* alpha-quartz GeO2 (space group P3_121, #152), Ge-site vacancy, charge -1, spin 1/2, about C1 symmetry, nucleus: Ge with 4 O at 1.73 to 1.74 Å, 4.42 Å from the atom with the most spin: DD-PBE0 on HSE06 geometries (remark: this charge is never the stable one; the sign means little, as η is near 1) ⁷³Ge NQCC (eQV_zz/h) 8.27 MHz